Calculated properties

cubic CsH6IrKRb (#216) by PET-OMAD-S+D3(BJ) (machine-learned potential) -> ΔH_f -0.4 eV atom⁻¹
cubic SnV (#198) by vdW-DF3-opt2 -> ΔH_f 0.1 eV atom⁻¹
tetragonal Au2BaSi2 (#139) by DFT-PBEsol -> ΔH_f -0.5 eV atom⁻¹
ZrSc2Pt3Pd3In3 (Imm2) by DFT (LDA) (remark: doubtful: it includes the strain energy of another functional's geometry) -> ΔH_f -0.9 eV atom⁻¹
monoclinic Ca3NbO8V (#8) by DFT-PBEsol -> ΔH_f -2.9 eV atom⁻¹
orthorhombic H2I4KRb (#23) by DFT-r2SCAN -> ΔH_f -1.0 eV atom⁻¹
La2ZnNiO6 (R-3) by DFT-r2SCAN -> ΔH_f -2.5 eV atom⁻¹
orthorhombic In3Pd2PtZn3Zr3 (#44) by DFT-PBEsol -> ΔH_f -0.5 eV atom⁻¹
orthorhombic AgAuCuSbTe4 (#16) by DFT-PBEsol -> ΔH_f 0.0 eV atom⁻¹
orthorhombic At2H4Li5Na (#21) by optB86b-vdW -> ΔH_f -0.6 eV atom⁻¹
orthorhombic CdNi (#62) by DFT-PBEsol -> ΔH_f 0.1 eV atom⁻¹
monoclinic Ca2Cl6Pb (#12) by revTPSS (remark: doubtful: it includes the strain energy of another functional's geometry) -> ΔH_f -2.0 eV atom⁻¹